Relaxed structures from a DFT study of interstitial H next to interstitial O in Y2O3 (Ia-3)

They can include metastable forms, forms that only their symmetry keeps from distorting, and reference structures, such as a clean host or a free molecule. Many lattices were held, and may come from another functional. Learned potentials proposed many of the starting structures, and made any amorphous part.

A supercell with the defect (1 H, 49 O and 32 Y atoms, charge +1), relaxed in r2SCAN:
82
Lattice="0 10.6089 0 0 0 -10.6089 -10.6089 0 0" pbc="T T T"
Y -5.445 0.141 -10.586
Y -2.651 2.317 -10.603
Y -7.972 3.011 -10.597
Y -10.577 5.287 -10.607
Y -5.291 5.268 -10.566
Y -7.972 8.313 -10.602
Y -2.571 7.483 -10.542
O -9.094 6.686 -9.559
O -1.476 9.201 -9.59
O -6.861 1.414 -9.508
O -3.797 3.903 -9.543
O -1.055 1.486 -9.254
O -9.561 3.81 -9.225
O -4.253 6.706 -9.161
O -6.402 9.151 -9.212
O -3.965 1.067 -9.123
O -6.684 4.261 -9.093
O -1.339 6.301 -9.077
O -9.246 9.578 -9.126
Y -5.312 2.679 -8.278
Y -10.582 7.951 -8.31
Y -2.325 10.598 -8.005
Y -8.291 5.313 -7.943
Y -2.993 5.28 -7.928
Y -7.656 10.608 -7.942
Y -0.009 2.654 -7.625
Y -5.305 7.96 -7.647
O -9.25 1.06 -6.795
O -1.364 4.253 -6.777
O -6.677 6.363 -6.778
O -3.92 9.562 -6.812
O -6.383 1.525 -6.688
O -4.263 3.81 -6.664
O -9.557 6.812 -6.669
O -1.023 9.117 -6.723
O -1.516 1.368 -6.373
O -9.114 3.934 -6.352
O -3.812 6.683 -6.323
O -6.79 9.248 -6.33
Y -5.333 0.092 -5.407
Y -2.568 8.264 -5.4
Y 0 0.011 -5.336
Y -7.982 2.333 -5.298
Y -2.631 3.01 -5.318
Y -10.586 5.3 -5.297
Y -5.297 5.304 -5.299
Y -7.96 7.626 -5.297
H -5.067 8.257 -4.447
O -3.815 1.365 -4.312
O -1.476 6.678 -4.273
O -9.145 9.235 -4.275
O -6.806 3.951 -4.247
O -4.44 8.922 -4.076
O -9.574 1.495 -3.936
O -1.031 3.801 -3.924
O -6.27 6.874 -3.908
O -1.433 9.556 -3.878
O -6.675 1.054 -3.837
O -3.922 4.24 -3.809
O -9.202 6.36 -3.797
Y -5.317 2.661 -3.001
Y -0.01 7.952 -2.998
Y -2.869 0.17 -2.744
Y -8.302 10.606 -2.678
Y -7.6 5.313 -2.637
Y -2.295 5.288 -2.649
Y -10.57 2.678 -2.311
Y -5.307 7.896 -2.13
O -1.351 1.08 -1.532
O -9.202 4.272 -1.496
O -3.393 9.07 -1.451
O -6.677 9.585 -1.51
O -4.235 1.44 -1.408
O -6.336 3.781 -1.364
O -3.91 6.26 -1.442
O -0.992 6.748 -1.388
O -9.565 9.12 -1.394
O -9.094 1.376 -1.052
O -1.476 3.918 -1.037
O -6.797 6.666 -1.006
O -4.25 8.889 -0.261
Y -10.607 10.599 -0.015

A supercell with the defect (1 H, 49 O and 32 Y atoms, charge +1), relaxed in HSE06:
82
Lattice="0 10.6089 0 0 0 -10.6089 -10.6089 0 0" pbc="T T T"
Y -5.446 0.14 -10.576
Y -2.649 2.319 -10.596
Y -7.972 3.014 -10.596
Y -10.579 5.289 -10.606
Y -5.292 5.269 -10.567
Y -7.971 8.315 -10.6
Y -2.574 7.489 -10.546
O -9.098 6.686 -9.557
O -1.47 9.206 -9.583
O -6.858 1.415 -9.509
O -3.801 3.906 -9.544
O -1.055 1.488 -9.25
O -9.56 3.813 -9.224
O -4.254 6.708 -9.164
O -6.399 9.156 -9.212
O -3.962 1.074 -9.12
O -6.684 4.259 -9.095
O -1.344 6.311 -9.082
O -9.241 9.574 -9.126
Y -5.311 2.681 -8.279
Y -10.584 7.952 -8.311
Y -2.32 10.601 -7.999
Y -7.651 0 -7.941
Y -8.295 5.313 -7.943
Y -2.997 5.283 -7.931
Y -0.007 2.656 -7.619
Y -5.305 7.96 -7.643
O -9.247 1.06 -6.792
O -1.367 4.252 -6.775
O -6.679 6.364 -6.776
O -3.92 9.562 -6.813
O -6.378 1.522 -6.686
O -4.26 3.813 -6.666
O -9.557 6.807 -6.669
O -1.028 9.118 -6.72
O -1.509 1.371 -6.369
O -9.117 3.934 -6.35
O -3.814 6.683 -6.33
O -6.791 9.248 -6.334
Y -5.336 0.089 -5.404
Y -2.572 8.266 -5.4
Y -10.606 0.01 -5.335
Y -7.98 2.33 -5.298
Y -2.632 3.013 -5.318
Y -10.59 5.301 -5.297
Y -5.298 5.302 -5.301
Y -7.964 7.623 -5.298
H -5.09 8.234 -4.456
O -3.814 1.361 -4.304
O -1.476 6.68 -4.269
O -9.148 9.234 -4.269
O -6.801 3.948 -4.245
O -4.466 8.901 -4.095
O -9.569 1.493 -3.934
O -1.036 3.805 -3.922
O -6.282 6.867 -3.911
O -1.437 9.561 -3.883
O -6.676 1.056 -3.839
O -3.923 4.238 -3.811
O -9.206 6.36 -3.799
Y -5.318 2.66 -3.001
Y -0.012 7.952 -2.998
Y -2.854 0.184 -2.735
Y -8.304 10.606 -2.674
Y -7.601 5.31 -2.638
Y -2.295 5.288 -2.646
Y -10.568 2.68 -2.308
Y -5.312 7.893 -2.133
O -1.346 1.086 -1.524
O -9.203 4.271 -1.491
O -3.378 9.048 -1.49
O -6.679 9.584 -1.502
O -4.23 1.436 -1.401
O -6.34 3.782 -1.365
O -3.914 6.264 -1.438
O -0.999 6.743 -1.386
O -9.567 9.122 -1.389
O -9.095 1.378 -1.052
O -1.473 3.918 -1.037
O -6.796 6.667 -1.014
O -4.215 8.922 -0.316
Y -10.601 10.602 -0.008

A supercell with the defect (1 H, 49 O and 32 Y atoms, charge +1), relaxed in PBEsol:
82
Lattice="0 10.6089 0 0 0 -10.6089 -10.6089 0 0" pbc="T T T"
Y -5.443 0.145 -10.582
Y -2.649 2.318 -10.598
Y -7.971 3.016 -10.598
Y -5.291 5.271 -10.568
Y -7.971 8.32 -10.601
Y -2.573 7.485 -10.544
O -9.101 6.689 -9.557
O -1.469 9.203 -9.583
O -6.854 1.415 -9.505
O -3.805 3.905 -9.542
O -1.056 1.483 -9.251
O -9.557 3.816 -9.225
O -4.252 6.705 -9.163
O -6.4 9.158 -9.212
O -3.96 1.076 -9.127
O -6.685 4.256 -9.102
O -1.342 6.308 -9.086
O -9.242 9.575 -9.13
Y -5.311 2.679 -8.281
Y -10.584 7.952 -8.314
Y -2.318 10.6 -8
Y -8.297 5.312 -7.946
Y -2.998 5.282 -7.931
Y -7.648 10.608 -7.941
Y -0.006 2.654 -7.618
Y -5.303 7.96 -7.64
O -9.246 1.06 -6.787
O -1.366 4.249 -6.774
O -6.679 6.364 -6.777
O -3.918 9.561 -6.81
O -6.381 1.514 -6.686
O -4.258 3.816 -6.668
O -9.555 6.802 -6.673
O -1.028 9.122 -6.721
O -1.505 1.37 -6.373
O -9.119 3.931 -6.355
O -3.816 6.683 -6.333
O -6.787 9.245 -6.337
Y -5.336 0.081 -5.4
Y -2.576 8.267 -5.398
Y 0.001 0.01 -5.334
Y -7.979 2.326 -5.298
Y -2.63 3.014 -5.319
Y -10.587 5.299 -5.299
Y -5.295 5.302 -5.304
Y -7.962 7.621 -5.303
H -5.107 8.197 -4.428
O -3.817 1.361 -4.306
O -1.47 6.679 -4.272
O -9.148 9.233 -4.271
O -6.796 3.951 -4.247
O -4.46 8.894 -4.09
O -9.57 1.489 -3.933
O -1.034 3.808 -3.923
O -6.267 6.878 -3.917
O -1.437 9.554 -3.878
O -6.677 1.058 -3.84
O -3.919 4.237 -3.818
O -9.198 6.361 -3.807
Y -5.316 2.663 -3.007
Y -0.008 7.951 -3.005
Y -2.863 0.18 -2.734
Y -8.308 10.607 -2.674
Y -7.594 5.312 -2.638
Y -2.289 5.29 -2.649
Y -10.569 2.681 -2.306
Y -5.307 7.902 -2.123
O -1.351 1.089 -1.523
O -9.199 4.273 -1.492
O -3.403 9.076 -1.453
O -6.682 9.589 -1.498
O -4.229 1.446 -1.404
O -6.34 3.79 -1.369
O -3.907 6.268 -1.439
O -0.997 6.746 -1.392
O -9.565 9.126 -1.393
O -9.102 1.38 -1.053
O -1.468 3.92 -1.039
O -6.793 6.668 -1.013
O -4.25 8.893 -0.265
Y -10.576 5.291 0
Y -10.604 10.6 -0.01

A supercell with the defect (1 H, 49 O and 32 Y atoms, charge +1), relaxed in RPBE:
82
Lattice="0 10.6089 0 0 0 -10.6089 -10.6089 0 0" pbc="T T T"
Y -5.455 0.155 -10.592
Y -2.65 2.321 -10.599
Y -7.974 3.012 -10.596
Y -10.576 5.288 -10.606
Y -5.293 5.268 -10.566
Y -7.971 8.313 -10.604
Y -2.567 7.48 -10.54
O -9.086 6.683 -9.563
O -1.477 9.203 -9.59
O -6.873 1.414 -9.506
O -3.792 3.908 -9.546
O -1.051 1.494 -9.255
O -9.566 3.802 -9.226
O -4.258 6.715 -9.165
O -6.394 9.149 -9.22
O -3.969 1.068 -9.117
O -6.683 4.264 -9.087
O -1.335 6.297 -9.068
O -9.246 9.581 -9.119
Y -5.313 2.68 -8.275
Y -10.581 7.951 -8.308
Y -2.327 10.598 -8.006
Y -8.293 5.312 -7.942
Y -2.995 5.282 -7.927
Y -7.656 10.606 -7.94
Y -0.01 2.654 -7.624
Y -5.307 7.961 -7.649
O -9.253 1.055 -6.8
O -1.364 4.256 -6.783
O -6.676 6.359 -6.786
O -3.925 9.567 -6.823
O -6.381 1.532 -6.682
O -4.267 3.804 -6.661
O -9.563 6.816 -6.664
O -1.022 9.112 -6.72
O -1.524 1.364 -6.368
O -9.11 3.936 -6.346
O -3.807 6.679 -6.324
O -6.801 9.25 -6.329
Y -5.335 0.091 -5.406
Y -2.573 8.264 -5.4
Y 0 0.01 -5.337
Y -7.983 2.333 -5.296
Y -2.632 3.011 -5.32
Y -10.589 5.3 -5.296
Y -5.298 5.303 -5.3
Y -7.962 7.625 -5.297
H -5.097 8.227 -4.449
O -3.813 1.363 -4.321
O -6.812 3.954 -4.251
O -1.488 6.675 -4.276
O -9.14 9.237 -4.279
O -4.461 8.904 -4.091
O -9.58 1.499 -3.938
O -1.028 3.794 -3.926
O -6.272 6.877 -3.91
O -1.433 9.56 -3.872
O -6.674 1.05 -3.828
O -3.925 4.243 -3.803
O -9.208 6.356 -3.79
Y -5.32 2.663 -3.001
Y -0.014 7.952 -2.997
Y -2.855 0.19 -2.746
Y -8.303 10.604 -2.678
Y -7.6 5.315 -2.637
Y -2.296 5.287 -2.647
Y -10.566 2.682 -2.31
Y -5.3 7.899 -2.13
O -1.342 1.084 -1.533
O -9.204 4.278 -1.501
O -3.339 9.045 -1.488
O -6.675 9.591 -1.518
O -4.234 1.448 -1.406
O -6.334 3.773 -1.36
O -3.915 6.251 -1.448
O -0.986 6.751 -1.385
O -9.572 9.112 -1.389
O -9.085 1.373 -1.047
O -1.481 3.922 -1.03
O -6.8 6.666 -1.004
O -4.214 8.926 -0.285
Y -10.605 10.599 -0.012
